Calculated properties

| Formula | System | Theory | Remark | As 3d core-electron binding energy shift (ΔCEBE) relative to the pristine lattice [eV] |
|---|---|---|---|---|
| zinc-blende GaAs | Hf_{Ga} center, charge +1, atom: As with 4 Ga at 2.45 to 2.46 Å, 4.7 Å from the defect | PBEsol ΔSCF on r2SCAN geometries | such values missed their lab check; one k-point can split like atoms by about 0.3 eV | 0.20 |